We ran RPBE//rev-vdW-DF2 on HF adsorbed on silicon-terminated ZrSi$_2$(021) (lattice axes c < a < b) (remark: the same calculation in rev-vdW-DF2 missed its lab check) and found that its adsorption energy (negative if bound) is -0.14 eV. When the band of the bend of OH bonded to Si (mixed with the Si-O stretch of OH bonded to Si; the 2nd highest in wavenumber of 3 such; 2 modes per cell) on a-SiO$_2$ (4.1 OH/nm²) (cell area 1.5 nm²) is calculated with rev-vdW-DF2 (remark: such values missed their lab check in r2SCAN+rVV10; one small patch, and a learned potential made the glass), the harmonic wavenumber (intensity-weighted mean) is 971 cm-1. We ran HISS on P on C's site with added H near the interface of SiO2 on the polar faces of 4H-SiC (3.8 Å into the 4H-SiC from interface 1, the Si face, (0001), of 4H-SiC against SiO2) (remark: one site in one model; the passivant doesn't stay bonded at the defect; not checked against measurements) and found that its binding energy (positive if bound) relative to a free H atom (charge 0 before and after) is 1.86 eV, its binding energy (positive if bound) relative to a free H atom (Fermi level at the VBM of 4H-SiC) is 1.65 eV, its binding energy (positive if bound) relative to a free H atom (Fermi level at mid-gap of 4H-SiC) is 0.11 eV and its binding energy (positive if bound) relative to a free H atom (Fermi level at the CBM of 4H-SiC) is 1.86 eV. We ran B3LYP-D4/C-PCM on In–P bond cleavage in In(OH)$_2$(H$_2$O)-PH$_2$ (a cluster model of InP) by OH⁻ in aqueous solution (3 additional explicit water molecules, 1 M etchant, hydrolysis) (remark: this method missed its lab check; the metal has fewer neighbors than in many solids, so may react far more easily than its film; the metal may hold too few waters; ωB97M-V's barriers on metals are below measured ones) and found that its Gibbs energy rise at 25 °C (between the two points that set ωB97M-V's barrier) is 128.5 kJ/mol. When the $\mathrm{Ga_{Ge}}$ defect in ordered GeSe$_{0.75}$S$_{0.25}$ (P-1) (ordered alloy, 2i site coordinated by 1 S and 2 Se, mean distance 2.53 Å) is calculated with r2SCAN+rVV10, the unpaired electrons (charge +1) is 0.0, the unpaired electrons (charge 0) is 1, the unpaired electrons (charge -1) is 0.0 and the local moment on the Ga atom (charge 0, in its PAW sphere) is 0.21 μB. We ran LAK on r2SCAN geometries on an O atom (bonded to 1 In and 3 Ga at 1.90 to 2.54 Å) in amorphous In-Ga oxide (In:Ga = 1:2) (defect-free, quenched sample 6) (remark: such values missed their lab check; a learned potential made the glass) and found that its quadrupole coupling C_Q of ¹⁷O is 2.75 MHz. When a Cl atom (in Cl4Ta; bonded to Ta; one of 2 alike) of the adsorbed product of the step TaCl5 → TaCl4* + Cl* on clean Pt(111) surface (surface coverage 0.94 nm⁻²) is calculated with PBEsol ΔSCF on r2SCAN+rVV10 geometries (remark: not checked against measurements; the program warned about the relaxation's electronic state; the product may have lower forms), the core-level Cl 2p3/2 binding-energy shift (relative to Cl bonded to Ta in gaseous TaCl5, a mean over 5 such atoms, after adding the adsorbate-free surface's work function) is -2.08 eV. We ran r2SCAN+rVV10 on the reaction Zn-O + NH3 → Zn-NH2 + H-O of one molecule with one Zn-O bond in InGaZnO$_4$ in non-crystalline form (at one 1.95 Å bond picked for a low transition state and for a low product, with the attacked Zn bonded to 4 O, and the leaving O to 2 Zn, 1 Ga and 1 In at angles of 90°, 104° and 157° to the bond) (remark: barely checked against measurements; a learned potential made the glass; other bonds change too; probably about 0.2 eV too low, to judge by coupled cluster on molecules; the search is unsure in glasses with a metal; includes the molecule's move from another atom, where it may react more easily; the attacked bond doesn't fully break; a higher saddle may lie on the way) and found that its activation barrier (from the molecule's lowest state beside the bond) is 0.84 eV. When the gas-phase dissociative electron attachment e⁻ + Hf(iPr)(NMe2)3 → Hf(iPr)(NMe2)2⁻ + NMe2 is calculated with PBE0-D3(BJ)//ωB97X-D3(BJ) (remark: not checked against measurements), the thermochemical threshold energy at 0 K is 3.94 eV. We ran PBEsol on rescaled r2SCAN geometries on the Cu-P complex formed by replacing two Mo atoms with one Cu and one P in Mo (Im-3m) (108-atom host supercell) (remark: not checked against measurements; may not be converged with the k-mesh; only an order of magnitude, with no vibrational entropy) and found that its log10 of the equilibrium pairing constant (the pairs' concentration over the product of the lone atoms', all per host atom, in dilute solution at 100 °C) is 2.9 and its log10 of the equilibrium pairing constant (the pairs' concentration over the product of the lone atoms', all per host atom, in dilute solution at 400 °C) is 2.0. When an O atom (neighbours Ga at 1.90 Å (which has 4 O), Ga at 1.91 Å (4 O), Ga at 1.93 Å (4 O); 2.78 Å from the defect) at an O vacancy (charge 0; the missing O was bonded to 2 Ga and 1 Zn; nearest metals Ga at 1.7 Å, Zn at 1.7 Å, Ga at 2.4 Å, Ga at 3.2 Å and Ga at 3.5 Å) in amorphous GaZnO_x (Ga/Zn = 2/1) is calculated with r2SCAN (remark: not checked against measurements; a learned potential made the glass; with the core hole its sign may differ), the initial-state O 1s binding-energy shift (relative to its element's mean in the defect-free film) is 0.87 eV and the initial-state O 1s binding-energy shift (relative to the same atom without the defect) is 0.51 eV. When a bilayer of ZrSSe (Se-Zr-S from the bottom) on SnSe2 in AbC AbC stacking (sites lettered from the bottom, anions in capitals, strained to a common lattice) is calculated with HSE06 on r2SCAN+rVV10 geometries (remark: not checked against measurements), the calculated band gap is 1.34 eV. We ran r2SCAN+rVV10 on a surface O atom (bonded to 2 Hf, and to Hf of the adsorbate; 1.4 Å below the adsorbate-free surface's top heavy atom) beside the adsorbed product of the step O-Hf(NEtMe)3* + H2O → O-Hf(NEtMe)2(OH)* + HNEtMe (earlier: Hf(NEtMe)4 binds at O-H and loses NEtMe as HNEtMe) on OH-terminated amorphous HfO$_2$ (6.7 OH nm⁻²) (surface coverage 0.84 nm⁻²) (remark: one small patch, and a learned potential made the glass; the product may have lower forms) and found that its shortest bond length O-Hf is 2.05 Å, its longest bond length O-Hf is 2.09 Å and its bond length O-Hf (to the adsorbate) is 2.12 Å. When a Ga atom (bonded to 4 O; 3.69 Å from the defect) at interstitial H (charge +1; as a hydroxyl; nearest metals Ga at 2.4 Å, Zn at 2.4 Å, Ga at 2.9 Å, Zn at 3.0 Å and In at 3.3 Å) in a-InGaZnO (In:Ga:Zn = 2:1:2) is calculated with r2SCAN (remark: not checked against measurements; a learned potential made the glass; without the cell's charged background, about 0.2 eV higher per unit of positive charge; with the core hole its sign may differ), the initial-state Ga 1s binding-energy shift (relative to its element's mean in the defect-free film) is -0.13 eV and the initial-state Ga 1s binding-energy shift (relative to the same atom without the defect) is -0.01 eV. When an O atom (bonded to 1 In and 3 Ga; 3.75 Å from the defect) at interstitial H (charge -1; as a hydroxyl; nearest metals Ga at 2.4 Å, Ga at 2.7 Å, In at 2.8 Å, In at 3.0 Å and Ga at 3.1 Å) in a-InGaZnO (In:Ga:Zn = 1:4:1) is calculated with HSE06 on r2SCAN geometries (remark: such values missed their lab check; a learned potential made the glass; metals trap two of the electrons, and in HSE06 such forms are almost never as stable as charge +1), the quadrupole coupling C_Q of ¹⁷O is 3.40 MHz. When Ge–Si bond cleavage in GeH$_3$-SiH$_3$ (a cluster model of SiGe) by NH$_2$O⁻ in aqueous solution (1 M etchant, +3 explicit H2O, direct reaction, no adduct formed) is calculated with DLPNO-CCSD(T)/CBS//B3LYP-D4 plus ωB97M-V/SMD solvation (remark: this method missed its lab check; no saddle was found, so a constrained structure stands in for it), the Gibbs energy of the first transition state relative to the separated reactants (Ge-O forms and Ge-Si breaks, 25 °C) is 110.1 kJ/mol.